DFT results

## reaction Rh(C2H4)2(acac)* → Rh(C2H4)(acac)* + C2H4* on Rh(111) precovered with 7.6 CO per nm², 1.57 nm² cell, acac: acetylacetonate
optB88-vdW//rev-vdW-DF2 results
remark: the same calculation in rev-vdW-DF2 missed its lab check on clean surfaces' barriers; the barrier may be far too high, as the path may not begin at the reactant's lowest pose; a lower path may have been missed; no saddle was found on the path
energy of the proposed path's top above the adsorbed reactant: 0.65 eV

## MoOF4(a) → MoF4(a) + O(a) on the Mo(110) surface with a preadsorbed aluminum density of 14.3 atoms/nm², lateral cell area: 1.12 nm²
optB88-vdW//rev-vdW-DF2 results
remark: the same calculation in rev-vdW-DF2 missed its lab check on clean surfaces' barriers; an adsorbed state may be short-lived; it may split as it lands; the barrier may be far too high, as the path may not begin at the reactant's lowest pose; the barrier may be far too high, as the top wasn't joined to the reactant; no saddle, as the path falls straight to the products
energy of the proposed path's top above the adsorbed reactant: 0.38 eV

## reaction AlH2(Cp)* → AlH2* + (Cp)* on Al/Cu-terminated θ-CuAl2(101)
RPBE//rev-vdW-DF2 results
remark: no saddle was found on the path
energy of the proposed path's top above the adsorbed reactant: 0.54 eV
energy of the proposed path's top relative to the gas-phase reactant: -0.01 eV

## rearrangement of Hf(NH3)F* into Hf(NH2)(HF)* on the Hf/N termination of HfN(100)
optB88-vdW//rev-vdW-DF2 results
remark: the same calculation in rev-vdW-DF2 missed its lab check; probably too high; no saddle, and the path may rise further; a reactant or product has no intact minimum
energy of the proposed path's top above the adsorbed reactant: 2.41 eV